Computed values

formula & space group & system & theory & E_f [eV] \\
\hline
rhombohedral ordered Cd₀.₈Zn₀.₂Te & R3m & neutral cadmium vacancy, cadmium chemical potential at its upper limit & r²SCAN & 2.69 \\
Zn2Sn2As3N & C2 & neutral Zn vacancy, Zn-rich & r²SCAN & 2.32 \\
tetragonal ordered CdTe₀.₈Se₀.₂ & I4̄ & neutral selenium vacancy, selenium chemical potential at its upper limit & r2SCAN+rVV10 & 2.94 \\
cubic Sn₂Ag₃Ge₃P₆ & I4̄3m & neutral silver vacancy, silver chemical potential at its upper limit & r²SCAN & 0.51 \\
tetragonal BeAg₂SiTe₄ & I4̄ & neutral silver vacancy, silver chemical potential at its upper limit & r²SCAN & 0.47 \\
rhombohedral GaGeSe & R3̄m & neutral selenium vacancy, selenium chemical potential at its upper limit & r2SCANh & 3.52 \\
orthorhombic Hf₂LiN₃ & Immm & neutral nitrogen vacancy, nitrogen chemical potential at its upper limit & r²SCAN & 3.36 \\
orthorhombic Au₂O₃ & Fdd2 & neutral oxygen vacancy, oxygen chemical potential at its upper limit & r²SCAN & 0.91 \\
palmierite-type V₂Sr₃O₈ & - & neutral vanadium vacancy, vanadium chemical potential at its upper limit & r²SCAN & 13.31 \\
orthorhombic Al₄As₂O₉ & Pbam & neutral aluminum vacancy, aluminum chemical potential at its upper limit & r²SCAN & 11.50 \\
Th2Rh2Hg & P4/mbm & neutral Th vacancy, Th-rich & r²SCAN & 3.95 \\
Ba2Mg15Al2 & R-3m & neutral Mg vacancy, Mg-rich & r2SCAN+rVV10 & 0.95 \\